Calculated properties

Formula, Space group, System, Method, Result
TiS, P-6m2, "N substituting for S, 1 in 18", DFT-LDA, DOS within ~0.4 eV of E_F 0.464 states/eV per atom
Cu2Ag3Co, P3m1, -, DFT (PBEsol), DOS within ~0.2 eV of E_F 0.567 states/eV per atom; spin polarisation in the vicinity of the Fermi level -48.70 %; G_VRH 46.33 GPa; Hill Young's modulus E_H 125.6 GPa; C11 230.7 GPa; C12 119.4 GPa
Cu2SrSi2, I4/mmm, -, r2SCAN+D3(BJ)-ATM+SOC, DOS within ~0.4 eV of E_F 0.316 states/eV per atom
Sr2LiSiO4F, P21/m, "Na dopant on a Li site (NaLi), 1 in every 4 substituted", hybrid DFT (HSE06), unit-cell parameter a 6.609 Å; unit-cell parameter b 5.480 Å; c 6.950 Å; average nearest-neighbor distance at the 5-coordinate dopant site 2.214 Å; change in cell volume per atom 1.938 %